Simulation summary

## gaseous Ru(CO)3(thf)⁺, doublet, cation of: tricarbonyl(tetrahydrofuran)ruthenium
ωB97X-D3(BJ) results
maximum C-Ru-O angle: 180 degrees

## gaseous Ru(CO)3(thf)⁻, doublet, anion of: tricarbonyl(tetrahydrofuran)ruthenium
ωB97X-D3(BJ) results
maximum C-Ru-O angle: 115 degrees